formula  system  functional  remark  result
BSG dielectric containing four boron atoms per 15 silicon atoms (represented by Si<sub>30</sub>B<sub>8</sub>O<sub>72</sub>)  reaction B-O + HCl → B-Cl + H-O of one molecule with one B-O bond, at one 1.37 Å bond picked as typical, with the attacked B bonded to 3 O, and the leaving O to 1 B and 1 Si at an angle of 131° to the bond, at the transition state  r²SCAN+rVV10  the glass is a bond-switching model; the highest of 2 saddles  imag. freq. (rest of host fixed) 283 cm-1; separation between the B under attack and the departing O 1.55 Å; distance between the attacked B and the Cl of the molecule 2.33 Å; interatomic distance between the reacting molecule's Cl and the migrating H 1.77 Å; O···H distance (leaving atom to transferred atom) 1.06 Å
vitreous Y<sub>2</sub>O<sub>3</sub>  reaction Y-O + NH3 → Y-NH2 + H-O of one molecule with one Y-O bond, at one 2.21 Å bond picked as typical, with the attacked Y bonded to 6 O, and the leaving O to 4 Y at angles of 94°, 106° and 132° to the bond, at the transition state  r²SCAN+rVV10  a learned potential made the glass; other bonds change too; the highest of 2 saddles; the attacked bond doesn't fully break  imag. freq. (rest of host fixed) 537 cm-1; separation between the Y under attack and the departing O 2.52 Å; distance between the attacked Y and the N of the molecule 2.63 Å; interatomic distance between the reacting molecule's N and the migrating H 1.95 Å; O···H distance (leaving atom to transferred atom) 0.98 Å
hydrogenated amorphous silicon-carbon alloy (a-SiC:H) with 42 at.% H (model composition Si<sub>40</sub>C<sub>44</sub>H<sub>60</sub>)  reaction Si-C + H2S → Si-SH + H-C of one molecule with one Si-C bond, at one 1.88 Å bond picked as typical, with the attacked Si bonded to 4 C, and the leaving C to 2 H and 2 Si at angles of 107°, 108° and 111° to the bond, at the transition state  r²SCAN+rVV10  the glass is a bond-switching model  imag. freq. (rest of host fixed) 23 cm-1; separation between the Si under attack and the departing C 2.76 Å; distance between the attacked Si and the S of the molecule 2.99 Å; interatomic distance between the reacting molecule's S and the migrating H 2.39 Å; C···H distance (leaving atom to transferred atom) 1.12 Å
SiOₓ (amorphous, x = 1.5, cell formula Si<sub>44</sub>O<sub>66</sub>)  reaction Si-O + HCl → Si-Cl + H-O of one molecule with one Si-O bond, at one 1.63 Å bond picked for a low product, with the attacked Si bonded to 4 O, and the leaving O to 2 Si at an angle of 153° to the bond, at the transition state  r²SCAN+rVV10  the glass is a bond-switching model  imag. freq. (rest of host fixed) 159 cm-1; separation between the Si under attack and the departing O 1.88 Å; distance between the attacked Si and the Cl of the molecule 2.64 Å; interatomic distance between the reacting molecule's Cl and the migrating H 1.84 Å; O···H distance (leaving atom to transferred atom) 1.03 Å